SnGeSi10 (space group Cm), point defect V_Si⁰ (site 2 of 10), 36-atom simulation cell, with respect to the elemental phases | r²SCAN | formation energy: 1.9 eV
(0001) NbW4 surface (space group R-3m), slab thickness = 4.6 Å | GGA-PBE | N(E) within ~0.2 eV of E_F: 1.137 states/eV per atom
W2MoTe3Se3, sheet | GGA-PBE (remark: doubtful) | electron affinity: 3.8 eV
(11-20) Ba2CaF6 surface (space group P-3m1), slab thickness = 8.5 Å | HSE06@PBE | ionization potential (IP): 8.3 eV